Calculated properties

Calculations on a W_Mo[0] center in hexagonal WMo2TaN4 (P-6m2) (pure-element reservoirs, 32-atom supercell) with PET-OMat-S (machine-learned potential) yield a formation energy E_f of 0.5 eV.

With MACE-MPA-0 (machine-learned potential), we obtain for a V_N[0] center (next to 3 In and 3 Sc) in monoclinic YSc2In2N5 (Cm) (pure-element reservoirs, 30-atom supercell) a formation energy E_f of 1.9 eV.

With DFT (LDA), we obtain for a V_Se[0] center (site 2 of 3) in trigonal ordered WS0.5Se1.5 (P3m1) (pure-element reservoirs, 24-atom supercell) (remark: doubtful: it includes the strain energy of another functional's geometry) a formation energy E_f of 3.3 eV.

Calculations on a V_P[0] center in cubic AlP (supercell size: 54 atoms, chemical potential limit: P-rich) with DFT (LDA) (remark: doubtful: it includes the strain energy of another functional's geometry) yield a formation energy E_f of 4.3 eV.

With DFT-PBE, we obtain for a neutral Ga vacancy (site 1 of 3) in In2Ga3PAs4 (Cm) (30-atom cell, from the pure elements) (remark: doubtful: it includes the strain energy of another functional's geometry) a formation energy E_f of 2.9 eV.

With r2SCAN+D3(BJ)-ATM+SOC, we obtain for a neutral Te vacancy in Zr2S3Te (P3m1) (24-atom cell, from the pure elements) (remark: doubtful: it includes the strain energy of another functional's geometry) a formation energy E_f of 1.1 eV.

Calculations on a V_P[0] center in trigonal ordered InP0.5Sb0.5 (P3m1) (pure-element reservoirs, 36-atom supercell) with DFT-PBE yield a formation energy E_f of 1.7 eV.

Calculations on a neutral H interstitial in K6Si2O7 (P21/c) (30-atom cell, from the pure elements) with PET-OMat-S (machine-learned potential) yield a formation energy E_f of 1.5 eV.

With DFT-PBEsol, we obtain for a N_C[0] center in hexagonal Nb3CN2 (P-6m2) (pure-element reservoirs, 24-atom supercell) a formation energy E_f of -2.2 eV.

Calculations on a neutral Bi-on-Te antisite (next to 3 Mn) in a sheet of MnBi2Te4 (under +0.8% of biaxial strain in its plane, 28-atom cell, from the pure elements) with SevenNet-l3i5 (machine-learned potential) yield a formation energy E_f of 0.9 eV.

With DFT-PBEsol, we obtain for a neutral O vacancy (next to 1 Ti) in tetragonal PbTiO3 (P4mm) (30-atom cell, from the pure elements) a formation energy E_f of 5.0 eV.

Calculations on a neutral O vacancy (next to 1 Ta and 1 Ti) in Ba2TiTaO6 (P4/mmm) (30-atom cell, from the pure elements) with DFT-PBEsol yield a formation energy E_f of 6.5 eV.

With revPBE+D3, we obtain for a V_In[0] center in monoclinic InGa2As3 (Cm) (pure-element reservoirs, 30-atom supercell) (remark: doubtful: it includes the strain energy of another functional's geometry) a formation energy E_f of 2.2 eV.

With DFT (r2SCAN), we obtain for a V_Cr[0] center in cubic FeCr2S4 (Fd-3m) (pure-element reservoirs, 28-atom supercell) (remark: doubtful: it includes the strain energy of another functional's geometry) a formation energy E_f of 3.1 eV.

With DFT-PBEsol, we obtain for a neutral K vacancy in KLaTi2O6 (Amm2) (40-atom cell, from the pure elements) a formation energy E_f of 4.2 eV.

Calculations on a F_i[0] center in trigonal Se (P3121) (pure-element reservoirs, 27-atom supercell) with r2SCAN+rVV10 (remark: doubtful: it includes the strain energy of another functional's geometry) yield a formation energy E_f of -0.5 eV.

Calculations on a V_Se[0] center (site 3 of 3) in a sheet of WSSe (pure-element reservoirs, 27-atom supercell) with DFT-PBEsol (remark: doubtful: it includes the strain energy of another functional's geometry) yield a formation energy E_f of 2.8 eV.

Calculations on a Ca_Hg[0] center in orthorhombic CaHg (Cmmm) (biaxially strained by +1% in the (110) plane, supercell of 32 atoms, mercury-rich) with PBE+D3(BJ) (remark: doubtful: it includes the strain energy of another functional's geometry) yield a formation energy E_f of 2.8 eV.

Calculations on a Ge_Sn[0] center in orthorhombic ordered Ge0.875Sn0.125 (Pmn21) (supercell size: 32 atoms, chemical potential limit: Ge-rich) with DFT (LDA) (remark: doubtful: it includes the strain energy of another functional's geometry) yield a formation energy E_f of 0.4 eV.

Calculations on a neutral N vacancy (site 2 of 2) in Al8C3N4 (R-3m) (45-atom cell, from the pure elements) with DFT-PBEsol yield a formation energy E_f of 4.3 eV.

With DFT-PBEsol, we obtain for a V_Mg[0] center in rhombohedral MgPt2In3 (R3m) (pure-element reservoirs, 24-atom supercell) (remark: doubtful: it includes the strain energy of another functional's geometry) a formation energy E_f of 2.4 eV.

With SevenNet-0+D3(BJ) (machine-learned potential), we obtain for a Sb_Bi[0] center (site 3 of 3) in monoclinic Bi3SbTe6 (Cm) (pure-element reservoirs, 30-atom supercell) a formation energy E_f of 0.3 eV.

With DFT (LDA), we obtain for a V_Sn[0] center (next to 6 Te) in trigonal Sn2GeSeTe2 (P3m1) (pure-element reservoirs, 24-atom supercell) (remark: doubtful) a formation energy E_f of 0.7 eV.

Calculations on a Sb_As[0] center (site 2 of 2) in monoclinic In5PAs2Sb2 (Cm) (pure-element reservoirs, 30-atom supercell) with DFT-PBEsol yield a formation energy E_f of 0.3 eV.

With DFT (r2SCAN), we obtain for a V_Hf[0] center (site 1 of 3) in rhombohedral TiHf3C3N (R3m) (pure-element reservoirs, 32-atom supercell) (remark: doubtful: it includes the strain energy of another functional's geometry) a formation energy E_f of 8.9 eV.

With DFT-PBEsol, we obtain for a V_Si[0] center (site 2 of 4) in monoclinic CoPt2NiSi4 (Pm) (pure-element reservoirs, 32-atom supercell) a formation energy E_f of 2.8 eV.

Calculations on a Li_i[0] center in beta-MgCl2 (P-3m1) (biaxially strained by +1% in the (0001) plane, supercell of 27 atoms, magnesium-rich) with DFT-PBEsol (remark: doubtful: it includes the strain energy of another functional's geometry) yield a formation energy E_f of 1.1 eV.

With PET-MAD-S 1.6 (machine-learned potential), we obtain for a Zn_S[0] center (next to 3 Cd and 1 Zn) in rhombohedral ordered Cd0.5Zn0.5S (R3m) (pure-element reservoirs, 28-atom supercell) a formation energy E_f of 3.9 eV.

With DFT (r2SCAN), we obtain for a neutral P interstitial in Al2PAs (Cm) (36-atom cell, from the pure elements) (remark: doubtful) a formation energy E_f of 3.8 eV.

Calculations on a neutral Ge-on-Zr antisite (8-fold site) in Zr3GeO8 (I-42m) (24-atom cell, from the pure elements) with DFT (r2SCAN) yield a formation energy E_f of 8.9 eV.

Calculations on a V_Ta[0] center (3-fold site) in triclinic Ta2NbCN2 (P1) (pure-element reservoirs, 36-atom supercell) with DFT-PBEsol (remark: doubtful: it includes the strain energy of another functional's geometry) yield a formation energy E_f of 5.7 eV.

With PBE+D4, we obtain for a neutral Rb interstitial in RbLuS2 (R-3m) (28-atom cell, from the pure elements) a formation energy E_f of 3.5 eV.